We ran WC on YLuCr2O8 (I-4m2, No. 119) (spins alternating (001) planes) (remark: doubtful: it includes the strain energy of another functional's geometry) and found that its energy relative to the ferromagnetic start is 36.69 meV per Cr atom.
We ran HSE06 on RaCrS2 (P4/nmm, No. 129) (spins alternating (100) planes) (remark: doubtful: it includes the strain energy of another functional's geometry) and found that its energy relative to the ferromagnetic start is -14.13 meV per Cr atom.